DD-PBE0 on HSE06 geometries run on cubic diamond (carbon), sulfur–nitrogen complex (S_C–N_C), charge 0, spin 1/2, about Cs symmetry, nucleus: C with 3 C at 1.49 to 1.53 Å and 1 S at 1.77 Å, 1.77 Å from the atom with the most spin (remark: this charge is never the stable one) finished: A_iso(¹³C) = 166 MHz, ¹³C anisotropic hyperfine parameter b (A∥ = a + 2b) = 11.1 MHz, Voronoi spin population of the atom = 0.107 electrons
HSE06 run on 3C-silicon carbide, silicon interstitial (Siᵢ), 3C polytype, charge +3, spin 1/2, about C3v symmetry, nucleus: C with 4 Si at 1.87 to 1.89 Å, 5.65 Å from the atom with the most spin, mean of 4 alike (remark: the cell is far too small for this state) finished: A_iso(¹³C) = 17.6 MHz, ¹³C anisotropic hyperfine parameter b (A∥ = a + 2b) = 0.02 MHz, Voronoi spin population of the atom = 0.003 electrons, s-orbital spin population in the atom's PAW sphere = 0.002 electrons